Computed values

## one I atom filling a single Si vacancy 0.3 Å beneath the Ni/Si-terminated (111) facet of NiSi, axes b < a < c, I relaxes off the site
r2SCAN+rVV10 on rescaled rev-vdW-DF2 geometries results
remark: the same calculation in rev-vdW-DF2 missed its lab check on pure metals
substitution energy of I for Si (I referenced to gas-phase HI minus ½ H2, Si to solid Si): -0.61 eV
E_seg (vs. equivalent site 4.9 Å deep, negative when this site is preferred): -4.38 eV

## Si-terminated IrSi(011) slab with W substituted at one Si site 4.5 Å below the surface, axes b < a < c
r2SCAN+rVV10 on rescaled rev-vdW-DF2 geometries results
remark: the same calculation in rev-vdW-DF2 missed its lab check on pure metals; a whole plane shifted sideways, so it may depend on the slab's size
reaction energy ΔE for host + W(s) → W-substituted host + Si(s): 2.29 eV

## F_Al defect 2.2 Å beneath the Al/Rh-terminated (110) surface of RhAl, F relaxes off the site
rev-vdW-DF2 results
remark: this method missed its lab check on pure metals
substitution energy of F for Al (F referenced to gas-phase HF minus ½ H2, Al to solid Al): 5.10 eV
E_seg (vs. equivalent site 4.3 Å deep, negative when this site is preferred): 0.15 eV

## substitutional Pt at the Ta site 3.3 Å below the Si-terminated TaSi2(10-12) surface
BEEF-vdW on rescaled rev-vdW-DF2 geometries results
remark: the same calculation in rev-vdW-DF2 missed its lab check on pure metals
reaction energy ΔE for host + Pt(s) → Pt-substituted host + Ta(s): 1.28 eV
E_seg (vs. equivalent site 4.2 Å deep, negative when this site is preferred): -0.45 eV

## W in place of one Si atom 1.4 Å below the Si-terminated NiSi2(111) surface
RPBE on rescaled rev-vdW-DF2 geometries results
remark: the same calculation in rev-vdW-DF2 missed its lab check on pure metals
reaction energy ΔE for host + W(s) → W-substituted host + Si(s): 1.62 eV
E_seg (vs. equivalent site 4.6 Å deep, negative when this site is preferred): 0.28 eV

## Pd(100) with one Pd atom 3.9 Å below the surface replaced by C, C relaxes off the site
r2SCAN+rVV10 on rescaled rev-vdW-DF2 geometries results
remark: the same calculation in rev-vdW-DF2 missed its lab check on pure metals
reaction energy for C substitution on the Pd site, consuming CH4(g) and producing 2 H2(g) and Pd(s): 2.53 eV

## Mo(111) with one Mo atom 2.5 Å below the surface replaced by N, N relaxes off the site
BEEF-vdW on rescaled rev-vdW-DF2 geometries results
remark: the same calculation in rev-vdW-DF2 missed its lab check on pure metals; metastable, as a structure with a displaced host atom lies lower
substitution energy of N for Mo (N referenced to gas-phase NH3 minus 3/2 H2, Mo to solid Mo): 2.45 eV
E_seg (vs. equivalent site 5.2 Å deep, negative when this site is preferred): -0.26 eV

## Al/Sc-terminated (111) face of Al3Sc with one molybdenum atom substituted at a top-layer aluminum site
BEEF-vdW on rescaled rev-vdW-DF2 geometries results
remark: the same calculation in rev-vdW-DF2 missed its lab check on pure metals
reaction energy ΔE for host + Mo(s) → Mo-substituted host + Al(s): 1.59 eV
E_seg (vs. equivalent site 4.9 Å deep, negative when this site is preferred): 0.59 eV